First-principles data

crystal & system & method & remark & result \\
\hline
a-SiO$_2$ slab with 4.1 surface OH per nm² & reaction Mo(MeCp)(CO)2(NO) → Mo(MeCp)(CO)(NO)* + CO (Mo(MeCp)(CO)2(NO) = dicarbonyl(methylcyclopentadienyl)(nitrosyl)molybdenum) at a full inhibitor layer of acetic acid (bound by AcOH + OH* → C2H3O2* + H2O; 3.4 per nm²), in-plane cell area 1.45 nm² & ωB97M-V//r2SCAN+rVV10 & not checked against measurements; one patch of a glass that a learned potential made; the slab has a lower form & reaction energy to the adsorbed products, relative to the separated reactants 0.46 eV \\
W (110), bare & reaction [C2H5O]* + MoF6 → F* + [C2H5O]MoF5 at a full inhibitor layer of ethanol (bound by EtOH → C2H5O* + ½ H2; 6.7 per nm²), in-plane cell area 1.48 nm² & rev-vdW-DF2//r2SCAN+rVV10 & not checked against measurements & reaction energy to the adsorbed products, relative to the separated reactants -0.87 eV; E(separated products) − E(separated reactants) -0.23 eV \\
hydroxylated monoclinic HfO$_2$($\bar{1}$11) surface with 2.3 terminal and 2.3 bridging OH groups per nm² & reaction OH* + BuSH → SBu* + H2O (BuSH = butanethiol), in-plane cell area 1.31 nm² & r2SCAN+rVV10 & not checked against measurements & reaction energy to the adsorbed products, relative to the separated reactants -1.17 eV; E(separated products) − E(separated reactants) -0.05 eV; E$_{des}$ of the gaseous product 1.11 eV \\
bare TiN(100) slab & reaction MoO2Cl2 → MoO2Cl* + Cl* at a full inhibitor layer of 1-octanethiol (bound by OctSH → C8H17S* + ½ H2; 5.6 per nm²), in-plane cell area 1.78 nm² & optB88-vdW//r2SCAN+rVV10 & not checked against measurements; other bonds change too & reaction energy to the adsorbed products, relative to the separated reactants -0.85 eV \\
amorphous Al2O3 with 7.2 OH per nm² & reaction O-H* + SiHCl3 → O-SiCl3* + H2, 1.11 nm² cell & optB88-vdW//r2SCAN+rVV10 & not checked against measurements; one patch of a glass that a learned potential made; other bonds change too; the slab has a lower form & reaction energy to the adsorbed products, relative to the separated reactants -1.44 eV \\
bare Cu(111) & reaction [C4H10O3P]* + HfI4 → I* + [C4H10O3P]HfI3* at a full inhibitor layer of butylphosphonic acid (bound by BuPO3H2 → PC4H10O3* + ½ H2; 5.4 per nm²), less one molecule per cell,, 1.48 nm² cell & rev-vdW-DF2//r2SCAN+rVV10 & not checked against measurements; the reference layer relaxed to a lower form & reaction energy to the adsorbed products, relative to the separated reactants -0.04 eV \\
amorphous MoO3 with 4.1 OH per nm² (a model of molybdenum's native oxide), carrying the product of Ru(PhEt)(Et-chd) → Ru(PhEt)* + Et-chd & reaction Ru(PhEt)* + H2 → RuH(PhEt·H)*, in-plane cell area 1.46 nm² & r2SCAN+rVV10 & not checked against measurements; one patch of a glass that a learned potential made; the precursor's own reaction is doubtful & reaction energy to the adsorbed products, relative to the separated reactants -0.04 eV \\
Ru (0001), bare & reaction MoO2Cl2 → MoOCl2* + O* at a full inhibitor layer of butanal (bound by butanal → C4H7O* + ½ H2; 3.8 per nm²), in-plane cell area 1.57 nm² & optB88-vdW//r2SCAN+rVV10 & not checked against measurements; the inhibitors move aside, over an unknown barrier & reaction energy to the adsorbed products, relative to the separated reactants -1.48 eV \\
amorphous Si$_3$N$_4$ with surface densities of 4.3 NH$_2$ and 4.3 NH per nm² & reaction N-H* + Hf(NMe2)4 → N-Hf(NMe2)3* + HNMe2 (Hf(NMe2)4 = tetrakis(dimethylamido)hafnium) at a full inhibitor layer of benzoic acid (bound by PhCOOH + NH2* → C7H5O2* + NH3; 4.3 per nm²), less one molecule per cell,, in-plane cell area 1.16 nm² & ωB97M-V//r2SCAN+rVV10 & not checked against measurements; its edge-sharing tetrahedra may be unusually reactive; one patch of a glass that a learned potential made; the slab has a lower form & reaction energy to the adsorbed products, relative to the separated reactants 1.78 eV; E(separated products) − E(separated reactants) 0.43 eV \\
Pt (111), bare & reaction C2H3O2* → CH3* + CO2 at a full inhibitor layer of acetic acid (bound by AcOH → C2H3O2* + ½ H2; 7.2 per nm²), in-plane cell area 1.67 nm² & r2SCAN+rVV10 & this method missed its lab check on layers' densities and losses & reaction energy to the adsorbed products 0.39 eV; ΔE$_{rxn}$ (separated products) 0.66 eV; E$_{des}$ of the gaseous product 0.26 eV \\
Si(100)-(2×1), with one H on each dimer atom, carrying the product of Mo(PhEt)2 → Mo(PhEt)* + PhEt (with further changes of bonds) & reaction MoH2(PhEt)* + H2 → MoH3(PhEt·H)*, in-plane cell area 1.18 nm² & r2SCAN+rVV10 & not checked against measurements; the precursor's own reaction is doubtful & reaction energy to the adsorbed products, relative to the separated reactants 0.38 eV \\
AlN(0001), with NH2 on three in four of the top Al atoms and NH3 on the rest, carrying the product of Ru(PhEt)(Et-chd) → Ru(PhEt)* + Et-chd & reaction Ru(PhEt)* + H2 → Ru(H2)* + PhEt (with the co-reactant's H-H bond parted), 1.00 nm² cell & optB88-vdW//r2SCAN+rVV10 & not checked against measurements; the polar slab has an unscreened field; the precursor's own reaction is doubtful & E(separated products) − E(separated reactants) 0.93 eV \\
wurtzite CoO(0001) with 5.7 bridging OH per nm² (a model of cobalt's native oxide) & reaction [C6H5N]H* + MoO2Cl2 → [C6H5N]MoOCl2(OH)* at a full inhibitor layer of aniline (bound by aniline + OH* → C6H6N* + H2O; 3.6 per nm²), 1.40 nm² cell & optB88-vdW//r2SCAN+rVV10 & not checked against measurements; other bonds change too; this method nearly closes the oxide's gap & reaction energy to the adsorbed products, relative to the separated reactants -1.23 eV \\
Mo (110), bare & reaction Si(OH)(OtBu)3 → Si(OtBu)3* + OH* (Si(OH)(OtBu)3 = tris(tert-butoxy)(hydroxy)silane) at a full inhibitor layer of (dimethylamino)trimethylsilane (bound by SiMe3(NMe2) → SiC5H14N* + ½ H2; 2.0 per nm²), in-plane cell area 1.54 nm² & rev-vdW-DF2//r2SCAN+rVV10 & not checked against measurements; a product has no bond to the surface, and might desorb; other bonds change too; the inhibitors move aside, over an unknown barrier & reaction energy to the adsorbed products, relative to the separated reactants -1.25 eV \\